First-principles data

With PET-OMAD-S+D3(BJ) (machine-learned potential), we obtain for LiSbS3 in R3c, No. 161 a formation energy from the elements of -0.53 eV atom⁻¹.
Calculations on SnPt2S6 in P-3m1, No. 164 with PBE+D3(BJ) yield a formation energy from the elements of -0.48 eV atom⁻¹.
Calculations on MoAg in Cmmm, No. 65 with PET-MAD-S 1.6 (machine-learned potential) yield a formation energy from the elements of 0.56 eV atom⁻¹.
Calculations on Sr2HfNbO6 in P4/mmm, No. 123 with RPBE (remark: doubtful: it includes the strain energy of another functional's geometry) yield a formation energy from the elements of -2.90 eV atom⁻¹.
With AM05, we obtain for LuFe6Ge3Si3 in P-6m2 (spins ferromagnetic) (remark: doubtful: it includes the strain energy of another functional's geometry) a formation energy from the elements of -0.51 eV atom⁻¹.
Calculations on CSi9 in I-4, No. 82 with DFT-r2SCAN yield a formation energy from the elements of 0.05 eV atom⁻¹.
With SevenNet-0 (machine-learned potential), we obtain for ScB2N3 in Cmcm, No. 63 (remark: doubtful: it includes the strain energy of another functional's geometry) a formation energy from the elements of -0.93 eV atom⁻¹.
With rev-vdW-DF2, we obtain for Al4Se3S in P3m1, No. 156 a formation energy from the elements of -0.80 eV atom⁻¹.
In the lab, ZnSe (F-43m) shows a formation enthalpy of -163 kJ/mol (298 K). With PET-MAD-S 1.6 (machine-learned potential), we obtain for ZnSe in Fm-3m a formation energy from the elements of -0.55 eV atom⁻¹.
Calculations on SrAl2ZrO6 in I-42m, No. 121 with DFT-PBEsol yield a formation energy from the elements of -3.12 eV atom⁻¹.
Calculations on Sn5C3 in Cm with PET-OMat-S (machine-learned potential) yield a formation energy from the elements of 0.89 eV atom⁻¹.
With DFT-PBEsol, we obtain for ZrTi3Ge4Si4 in C2, No. 5 a formation energy from the elements of -0.57 eV atom⁻¹.